We ran HSE on Al on Zr's site next to Ca on Zr's site in monoclinic ZrO2 (P21/c) (remark: the host may rearrange around Al_Zr–Ca_Zr(+1); a lower state of Al_Zr–Ca_Zr(+1) may be missing; shallow levels aren't counted) and found that its maximum stable defect charge q is 1 e. When substitutional Si on the Al site (Si_{Al}) in delafossite copper aluminum oxide (R-3m, no. 166) is calculated with r²SCAN with HSE06 band edges, the (+1/0) donor level above the valence band is 3.36 eV and the donor ionization energy (+1/0) is 0.12 eV. When one tellurium and one zinc atom with their lattice sites swapped in ordered ZnTe0.125Se0.875 (F-43m, no. 216) (charge: 0) is calculated with r²SCAN, the swap energy ΔE_swap for two nearby atoms is 5.95 eV. We ran r²SCAN on FeRuO4 (P21/c, no. 14) and found that its net spin moment is 0.0 μ_B/atom. When Al on S's site in chalcopyrite AgAlS2 (I-42d) (in the growth that favours it most) is calculated with r²SCAN with HSE06 band edges (remark: further charges may be stable), the formation energy at the VBM for charge state +3 is 1.90 eV, the formation energy at the VBM for charge state +2 is 2.70 eV, the formation energy at the VBM for charge state +1 is 3.52 eV, the formation energy at the VBM for charge state 0 is 5.32 eV, the formation energy at the VBM for charge state -1 is 7.61 eV and the formation energy at the VBM for charge state -2 is 11.12 eV. When Al on Ge's site in CaGe2O5 (P-1) (site 1a at 0 0 0) is calculated with r²SCAN with HSE06 band edges (remark: further charges may be stable), the acceptor ionization energy (0/-1) is 1.67 eV and the (0/-1) acceptor level below the conduction band is 2.95 eV. When C on O's site next to Mo on In's site in bixbyite In2O3 (Ia-3) is calculated with HSE (remark: C_O–Mo_In(+6) has rearranged away from the named sites; C_O–Mo_In(+6) may not be converged; the host may rearrange around C_O–Mo_In(+6); a level of C_O–Mo_In may be missing), the net magnetic moment of the defect with charge +6 is 1 μB. When the (010) surface of SrCa(CO3)2 (Pmc21) (ending in O over 2 O and, on the other side, ending in O over C) is calculated with r²SCAN, the mean specific surface energy is 0.62 J/m^2, the ESS − EV (filled surface states) is 0.61 eV, the offset of the empty surface band minimum below the bulk CBM is 0.24 eV and the half the trace of the mean surface stress tensor (tensile positive) is 1.1 N/m. We ran r²SCAN+rVV10 on Ba5As3(10-11) (P63/mcm, no. 193) (BaAs termination above Ba) and found that its work function is 2.5 eV. When substitutional N on the Si site (N_{Si}) in Ca3SiO (Pnma, no. 62) is calculated with HSE, the (+1/0) donor level above the valence band is 0.46 eV and the donor ionization energy (+1/0) is 0.15 eV. We ran r²SCAN on a (011)-oriented surface of K(H2SO4)(HSO4) (P21/c, no. 14) (H termination above 2 O and H) and found that its half the trace of the surface stress tensor (tensile positive) is 0.1 N/m. When Ba5Si2N6 (P212121, no. 19) is calculated with r²SCAN with HSE06 band edges, the p-type pinning level above the valence band edge is 0.54 eV. When Hf3SiO8(100) (P-43m, no. 215) (2 O termination above HfSi, from the bulk band edges) is calculated with r²SCAN, the E_vac − E_VBM is 8.0 eV. When substitutional Ba on the Rb site (Ba_{Rb}) in Rb3Ac2BiS6 (C2/m, no. 12) (site 4g at 0 0.33 0, in the growth that favours it most) is calculated with r²SCAN+rVV10 with HSE06 band edges (remark: further charges may be stable), the formation energy at the VBM for charge state +1 is -1.45 eV, the formation energy at the VBM for charge state 0 is 1.60 eV and the formation energy at the VBM for charge state -1 is 4.54 eV. When BaCuP2O7(010) (P-1, no. 2) (2 O termination above Cu, from the bulk band edges) is calculated with HSE, the electron affinity is 3.6 eV. We ran HSE on the As vacancy (V_{As}) in CsAs2Se3 (Pnma, no. 62) (site 4c at 0.49 0.25 0.78) and found that its (+2/+1) double donor level above the valence band is 0.04 eV and its (+2/+1) double donor level below the conduction band is 2.03 eV. We ran HSE on the Sn-Zn pair (Sn_{In}–Zn_{Ga}) in CuAu-I ordered In0.5Ga0.5As (P-4m2, no. 115) (an ordered alloy) and found that its association energy for (Sn_{In}–Zn_{Ga}) (q = 0) from Sn_{In} (q = +1) + Zn_{Ga} (q = -1) (positive = bound) is 0.28 eV. We ran r²SCAN on Zr3Ru4In(0001) (R-3m, no. 166) (In termination above Ru and, on the other side, Ru termination above Zr) and found that its mean specific surface energy is 2.24 J/m^2 and its half the trace of the mean surface stress tensor (tensile positive) is 2.5 N/m. When a neutral S vacancy in Y3CuSnS7 (P63) (site 6c at 0.08 0.56 0.74, S-rich) is calculated with r²SCAN, the E_f is 1.6 eV. When double perovskite NaBa2ReO6(100) (NaReO4 termination above O, from the bulk band edges) is calculated with r²SCAN, the E_vac − E_VBM is 6.9 eV. We ran r²SCAN on cubic Y2O3 (Ia-3) and found that its minimum yttrium–oxygen bond distance d_min is 2.25 Å. We ran HSE on the As-vacancy pair (As_{Si}–V_{Si}) in zincblende Si0.5Ge0.5 (F-43m, no. 216) (an ordered alloy) (remark: As_Si–v_Si(+1) can rearrange into a lower defect; another spin is within 0.1 eV) and found that its net magnetic moment of the defect with charge +1 is 2 μB. When substitutional Br on the Se site (Br_{Se}) in Na2PtSe2 (Cmc21, no. 36) (site 4a at 0 0.22 0.5) is calculated with r²SCAN with HSE06 band edges, the number of singly occupied orbitals in the +1 charge state is 0.00, the number of singly occupied orbitals in the 0 charge state is 1 and the number of singly occupied orbitals in the -1 charge state is 0.00. When ordered Mg0.5Zn0.5S(10-10) (P3m1, no. 156) (MgS termination above ZnS, from the bulk band edges) is calculated with r²SCAN, the electron affinity is 2.9 eV. When antisite Cd on the Sn sublattice (Cd_{Sn}) in CdSnF6 (R-3, no. 148) is calculated with DD-RSH-CAM, the (-1/-2) double acceptor level above the valence band is 5.05 eV and the (-1/-2) double acceptor level below the conduction band is 5.29 eV. We ran r²SCAN on a randomly substituted solid solution of Mn0.5Sc0.5Pd (P4/mmm, no. 123) and found that its site-averaged size of the atomic-sphere spin moment on manganese is 4.21 μB and its site-averaged size of the atomic-sphere spin moment on scandium is 0.07 μB. We ran r²SCAN+rVV10 with HSE06 band edges on Zn vacancy in Mg2ZnTe3 (Cc) and found that its E_ZPL (electron capture, initial charge -1) is 1.62 eV, its dFC (electron capture, initial charge state -1) is 0.34 eV, its mean energy of the phonons coupled to electron capture by a center of charge -1 is 25 meV, its Huang–Rhys factor (lower bound) for electron capture in the -1 charge state is 13.6, its classical electron capture barrier ΔEb (initial charge -1) is 1.23 eV and its luminescence band maximum for radiative capture of an electron by the defect with charge -1 is 1.28 eV. When a randomly substituted solid solution of GeSe1.25S0.75 (I-42d, no. 122) is calculated with r²SCAN+rVV10, the alloy formation energy relative to the end members is 5.3 meV/atom, the ΔH_mix/[x(1 − x)] is 0.034 eV per shared site, the density ρ is 4.21 g/cm3 and the V/V_Vegard − 1 is 0.5 %. When the O vacancy (V_{O}) in K2Ca6Si4O15 (P2/c, no. 13) (site 4g at 0.29 0.49 0.99) is calculated with DD-RSH-CAM (remark: further charges may be stable), the (+2/0) transition level above the valence band is 5.49 eV and the (+2/0) transition level below the conduction band is 3.27 eV. We ran r²SCAN on TiPtSi(100) (Pnma, no. 62) (Ti termination above Pt) and found that its specific surface energy is 2.4 J/m^2. When substitutional S on the O site (S_{O}) in monoclinic hafnium oxide is calculated with HSE (remark: the host may rearrange around S_O(+6); S_O(+6) may not be converged), the metastable (+6/+5) transition level above the valence band is 1.72 eV and the metastable (+6/+5) transition level below the conduction band is 3.97 eV. When the In-Li pair (In_{Ga}–Li_{Ga}) in β-gallium oxide (C2/m, no. 12) is calculated with r²SCAN, the acceptor ionization energy (0/-1) is 0.52 eV and the (-1/-2) double acceptor level above the valence band is 0.92 eV.